DFT results

short-circuited NbN(111)/AlN(0001)/NbN(111) capacitor with a wurtzite film and Nb-terminated electrodes, 8 cation layers thick, rock-salt NbN strained to match the film, abrupt interfaces, single domain / PBEsol in Quantum ESPRESSO on r2SCAN+rVV10 geometries (remark: the same calculation in HSE06 missed its lab check; an electrode reconstructed) / electron barrier (interface that the polarization points away from) 2.32 eV / electron barrier (interface that the polarization points toward) 1.83 eV / hole barrier (interface that the polarization points away from) 1.88 eV / hole barrier (interface that the polarization points toward) 2.36 eV
short-circuited capacitor of (100)-oriented tetragonal HfO2 (space group P42/nmc) with (110)-oriented molybdenum electrodes, 8 cation planes thick, clamped to the polar phase's lattice, pseudocubic indices, fourfold axis in the plane along the polar phase's long axis, bcc Mo strained to fit the film, abrupt single-domain model / PBEsol on r2SCAN+rVV10 geometries (remark: the same calculation in HSE06 missed its lab check) / electron barrier (mean of both interfaces) 1.18 eV / hole barrier (mean of both interfaces) 3.25 eV